When rhombohedral Y-Fe compound YFe3 in R-3m (+1.5% uniaxial strain along [0001], other dimensions held) is calculated with r2SCAN, the mean distance to the nearest neighbour is 2.618 Å, the shortest distance from Y to its first shell of neighbours is 2.998 Å and the longest distance from Y to its first shell of neighbours is 3.512 Å.
We ran PBE on orthorhombic Cr3SiO8 in Pmmm (+2.4% uniaxial strain along [001], other dimensions held) and found that its mean distance to the nearest neighbour is 1.872 Å, its shortest distance from O to its first shell of neighbours is 1.841 Å and its longest distance from O to its first shell of neighbours is 2.036 Å.